DFT results

We ran HSE06 on Y₂Fe₆Ge₃ in P-62m and found that its calculated E_gap is 0.00 eV.